Simulation summary

NiAu5In4 (space group C2/m) | r2SCAN meta-GGA | partial DOS of Ni 3d states at E_F per eV and Ni atom: 0.57 | partial DOS of Au 5d states at E_F per eV and Au atom: 0.090 | partial DOS of In 5s states at E_F per eV and In atom: 0.098 | partial DOS of In 5p states at E_F per eV and In atom: 0.44
CsRb2Ca2F7 (space group I4/mmm) | r2SCAN meta-GGA | average Bader charge of Cs: 0.90 e | average Bader charge of Rb: 0.90 e | average Bader charge of Ca: 1.66 e | average Bader charge of F: -0.86 e
Tl2UZrO6 (space group Fm-3m) | r2SCAN meta-GGA | VB1–VB2 splitting: 0.67 eV
Sr3Au5 (space group Cmcm) | r2SCAN meta-GGA | Re(ε) at 633 nm: -0.55 | imaginary dielectric function ε_2(633 nm): 11
Li4UF8 (space group Pnma) | r²SCAN+U | formation energy relative to the convex hull: 13 meV per atom | crystal density: 4.93 g/cm3
BaAu3Ga (space group P4/nmm) | r2SCAN meta-GGA | imaginary dielectric function ε_2 (interband only) at 3 eV: 12 | imaginary dielectric function ε_2 (interband only) at 5 eV: 5.5
C16H19ClFN (space group P-1) | r²SCAN+rVV10 shifted to the HSE06 gap | static refractive index n(0): 1.71 | ion-clamped dielectric constant: 2.92 | RI at 589 nm: 1.74 | birefringence Δn at long wavelengths: 0.193 | Δn at 589 nm: 0.213 | Abbe number (ν_d): 29
Hf4BN2 (space group Cmcm) | r2SCAN meta-GGA | Bader volume averaged over Hf sites: 13.6 Å³ | Bader volume averaged over B sites: 16.9 Å³ | Bader volume averaged over N sites: 11.9 Å³